{"formula": "amorphous GaF3", "case": "reaction Ga* + F* + Al(CH3)3(g) → Ga(CH3)* + AlF(CH3)2(g) at a top Ga atom (originally bonded to 5 F), 1.39 nm² cell", "xc": "HSE06-D3(BJ)//r2SCAN+rVV10", "remark": "not checked against measurements; one site of one small amorphous model", "energy change on ligand uptake [eV]": -1.75}
{"formula": "CoCl2(10-14) with one added CoCl2 unit", "case": "reaction Co* + Cl* + Hacac(g) → Co(acac)* + HCl(g) at the added Co atom (originally bonded to 4 Cl), 1.49 nm² cell", "xc": "HSE06-D3(BJ)//r2SCAN+rVV10", "remark": "not checked against measurements", "energy change on ligand uptake [eV]": -0.61}
{"formula": "ZrO2(-111) (monoclinic, fluorinated surface, 18.0 F/nm²)", "case": "reaction Zr(acac)* + F* + Sn(acac)2(g) → Zr(acac)2* + SnF(acac)(g) at a top Zr atom (originally bonded to already come out onto the surface, 6.4 Å from its site, and has 6 F), after surface restructuring, in a cell of 1.33 nm²", "xc": "ωB97M-V//r2SCAN+rVV10", "remark": "not checked against measurements; crowded by its periodic images; includes a rearrangement of the surface; the surface has many rebuilt forms, and lower ones may exist; the surface is metastable, as it has a lower form", "energy change on ligand uptake [eV]": -0.98}
{"formula": "β-ZrF4 (-111) surface", "case": "reaction Zr* + F* + HNMe2(g) → Zr(NMe2)* + HF(g) at a top Zr atom (originally bonded to 6 F), in-plane supercell area: 1.80 nm2", "xc": "ωB97M-V//r2SCAN+rVV10", "remark": "not checked against measurements", "energy change on ligand uptake [eV]": 0.81}
{"formula": "HfF4(100)", "case": "reaction Hf(acac)2* + F* + Hacac(g) → Hf(acac)3* + HF(g) at a top Hf atom (originally bonded to 6 F), 1.52 nm² cell", "xc": "HSE06-D3(BJ)//r2SCAN+rVV10", "remark": "not checked against measurements; a state may be metastable", "energy change on ligand uptake [eV]": 0.72}
{"formula": "clean (110) facet of rutile-structured TiO2", "case": "reaction Ti(tfac)* + Htfac(g) → Ti(tfac)2* + H* (on O) (tfac = trifluoroacetylacetonate) at a top Ti atom (originally bonded to 5 O), in-plane supercell area: 1.15 nm2", "xc": "rev-vdW-DF2//r2SCAN+rVV10", "remark": "not checked against measurements; a state may be metastable; sensitive to the slab's thickness", "energy change on ligand uptake [eV]": -0.35}
{"formula": "amorphous HfO2 with 6.7 F per nm²", "case": "reaction Hf(py)* + pyridine(g) → Hf(py)2* (py = pyridine) at a top Hf atom (originally bonded to 5 F and 1 O), 1.19 nm² cell", "xc": "r2SCAN+rVV10", "remark": "not checked against measurements; a state may be metastable; one patch of a glass that a learned potential made; the surface is metastable, as it has a lower form", "energy change on ligand uptake [eV]": -1.15}
{"formula": "bare amorphous Al2O3", "case": "reaction Al* + HCOOH(g) → Al(HCOO)* + H* (on O) at a top Al atom (originally bonded to 3 O), 1.11 nm² cell", "xc": "ωB97M-V//r2SCAN+rVV10", "remark": "not checked against measurements; one patch of a glass that a learned potential made", "energy change on ligand uptake [eV]": -2.78}
{"formula": "MgCl2(10-14)", "case": "reaction Mg(py)* + pyridine(g) → Mg(py)2* (py = pyridine) at a top Mg atom (originally bonded to 5 Cl), 1.56 nm² cell", "xc": "rev-vdW-DF2//r2SCAN+rVV10", "remark": "not checked against measurements; a state may be metastable", "energy change on ligand uptake [eV]": -0.23}
{"formula": "Cu(111) with an adatom", "case": "reaction CuCl* + PF3(g) → CuCl(PF3)* at the added Cu atom (originally bonded to 3 Cu), in-plane supercell area: 1.37 nm2", "xc": "RPBE//r2SCAN+rVV10", "remark": "not checked against measurements", "energy change on ligand uptake [eV]": -0.43}
{"formula": "bare bixbyite-type In2O3(111)", "case": "reaction In(HCOO)2* + HCOOH(g) → In(HCOO)3* + H* (on O) at a top In atom (originally bonded to 5 O), in-plane supercell area: 1.78 nm2", "xc": "RPBE//r2SCAN+rVV10", "remark": "not checked against measurements; a state may be metastable; the last uptake includes an O atom's return to its site", "energy change on ligand uptake [eV]": -0.29}
{"formula": "δ-ZnCl2(100)", "case": "reaction Zn(HCOO)* + Cl* + HCOOH(g) → Zn(HCOO)2* + HCl(g) at a top Zn atom (originally bonded to 4 Cl), 1.82 nm² cell", "xc": "rev-vdW-DF2//r2SCAN+rVV10", "remark": "not checked against measurements", "energy change on ligand uptake [eV]": 0.30}